First-principles data

| Crystal | System | Theory | Remark | Result |
|---|---|---|---|---|
| CH₃-functionalized Si(111) surface with one group bonded to each top-layer Si | band of the rock of CH3 bonded to Si (18 modes per cell), slab model with a cell area of 1.2 nm² | r2SCAN+rVV10 | not checked against measurements; this method's intensities are noisy on Si and Ge, and weak ones by twofold or more | out-of-plane IR intensity per cell 0.8 km/mol |
| InGaZnO₄ in the amorphous phase | O atom (bonded to 2 In, 1 Ga and 1 Zn; 2.73 Å from the defect) at an O vacancy (charge 0; the missing O was bonded to 1 In, 2 Ga and 1 Zn; nearest metals Ga at 1.5 Å, Ga at 1.7 Å, Zn at 2.2 Å, In at 2.4 Å and Ga at 3.5 Å) | r²SCAN | not checked against measurements; a learned potential made the glass; with the core hole its sign may differ | ΔEB(O 1s, initial state) with respect to the pristine-film O average 0.23 eV; ΔEB(O 1s, initial state) with respect to the same site in the defect-free cell 0.07 eV |
| a free-standing (001) film of 4 cation layers cut from α-PbO2-type (Pbcn) TiO2 | indexed on a 4.5 × 5.5 × 4.9 Å cell, bare | r2SCAN+rVV10 | this method missed its lab check | cation interlayer relaxation Δd_1,2 vs. bulk (counted from the surface inward, top and bottom averaged) -3.7 %; cation interlayer relaxation Δd_2,3 vs. bulk (counted from the surface inward, top and bottom averaged) 3.8 % |
| gas-phase reaction In(OMe)3 → InH(OMe)2 + HCHO | - | ωB97M(2)//PBE0-D3(BJ) | not checked against measurements | ΔH‡ (298 K), one step 138.2 kJ/mol |
| bare Ru(0001) | reaction thiophene → C4H4S* (with its ring open), 1.01 nm² cell | rev-vdW-DF2//r2SCAN+rVV10 | r2SCAN+rVV10 missed its lab check on barriers | barrier height measured from the adsorbed state 0.21 eV; saddle-point energy relative to the isolated reactants -2.42 eV |
| oxygen vacancy near the interface of silicon (001) with HfO₂ | 6.5 Å into the amorphous HfO2 from interface 1, the upper (001) face of Si against HfO2, at a site bonded to 3 Hf, Fermi level at the VBM of Si, against O2 molecules | HSE | one site in one model; a lower structure may be missing; not checked against measurements | defect formation energy in charge state +2 3.70 eV |
| CCHCHCCHO on Rh(211) | - | RPBE//rev-vdW-DF2 | the same calculation in rev-vdW-DF2 missed its lab check | formation energy taking CH₄(g), H₂O(g) and H₂(g) as reference states 6.99 eV |
| Ce-substituted Pca2₁ Hf₀.₂₅Zr₀.₇₅O₂, 6.25% of cation sites | no applied stress, one SQS realization with cell contents Zr₂₃Hf₇Ce₂O₆₄ | HSE | not checked against measurements | BH 209 GPa; modulus of rigidity (Hill average) 106 GPa |
| aqueous cleavage of the Si-Si bond of SiH3-SiH3 (a cluster model of silicon) by water (helped by F⁻) | adduct-free direct pathway, 1 M etchant, 3 added explicit waters | ωB97M-V/C-PCM//B3LYP-D4 | this method missed its lab check; rough, as its top isn't a saddle | free energy of activation ΔG_act (25 °C, max. rise from reactants or any prior minimum) 98.1 kJ/mol; common logarithm of the transition-state theory (TST) rate per bond per second in 1 molar etchant at 25 °C -4.4 |
| hydroxylated m-HfO₂(1̄11) with terminal and bridging OH coverages of 2.3 and 2.3 nm⁻² | surface O atom (bonded to 2 Hf; 0.7 Å below the adsorbate-free surface's top heavy atom) beside the adsorbed product of the step O-H* + (O)2Hf(C5H5)(NMe2)* → (O)3Hf(C5H5)* + HNMe2 (earlier: HfCp(NMe2)3 binds at O-H and loses NMe2 as HNMe2, then the grafted group loses NMe2 as HNMe2 to another O-H), adsorbed at an areal density of 0.76/nm² | r2SCAN+rVV10 | the product may have lower forms | shortest O–Hf bond 1.96 angstrom; max. O-Hf bond distance 1.97 angstrom |
| W_4 cluster on monolayer WS₂ | most stable structure located, not reacted with the substrate | r2SCAN+rVV10 | this method missed its lab check; rests on an intact structure that is metastable against reacting with the surface | cluster binding energy per atom vs. separated adatoms on the surface (positive = bound) 2.97 eV; energy to remove one atom from the cluster as an isolated adatom 5.12 eV; formation energy per atom with respect to bulk metal 3.96 eV; binding energy per atom relative to free atoms (positive = bound) 4.39 eV; fragmentation energy, N → 2 + 2 atoms, both fragments adsorbed 6.15 eV |
| bixbyite indium oxide | pair made of a Si substitutional on In and a N substitutional on O, charge +1, spin 1/2, on the In site with 6 O at a mean 2.19 Å, about C1 symmetry, nucleus: In with 1 N at 2.12 Å and 4 O at 2.17 to 2.22 Å, 2.12 Å from the atom with the most spin | HSE | this charge is never the stable one | local spin population from Voronoi analysis -0.005 electrons; s-projected spin magnetization within the atom's PAW sphere -0.010 electrons; integrated p spin density inside the atomic PAW sphere -0.006 electrons; d-orbital spin population in the atom's PAW sphere 0.003 electrons |
| Ge(100)-(2×1) with two H per dimer, one on each dimer atom | reaction Ge-H* + PH3 → Ge-PH2* + H2, 1.28 nm² periodic slab model | r2SCAN+rVV10 | this method missed its lab check on barriers | barrier height measured from the adsorbed state 2.11 eV; saddle-point energy relative to the isolated reactants 1.88 eV |
| N vacancy near the Si₃N₄/polar-GaN interfaces | a-Si₃N₄/GaN(0001̄) N-face, interface 2, 4.0 Å into the a-Si₃N₄, site bonded to 3 Si | r²SCAN | one site in one model; a metastable level in HSE06; the defect moves or rebonds away from this site; the same calculation in HSE06 missed its lab check | Fermi level position above the GaN VBM where the stable charge state changes between 0 and -1 1.94 eV |
| gas-phase ion-pair formation e⁻ + GeEt3 → GeEt2⁻ + C2H5⁺ + e⁻ | - | r2SCAN-D4//ωB97X-D3(BJ) | not checked against measurements | thermochemical onset at 0 K 9.39 eV |
| Si–O bond scission by water in the low-k SiOCH cluster model Si(CH₃)(OH)₂–OSi(OH)₃ under aqueous conditions | +3 explicit H2O, pure H2O, associative | ωB97M-V/SMD//B3LYP-D4 | this method missed its lab check; in ωB97M-V/SMD it lies below a neighboring minimum, so is no barrier from that side | Gibbs free energy of the first transition state (Si-O bond formation and 2 H transfers) relative to the separated reactants at 25 °C 101.6 kJ/mol; Gibbs free energy of TS2 (Si–O bond cleavage with H transfer) relative to the separated reactants at 25 °C 101.4 kJ/mol |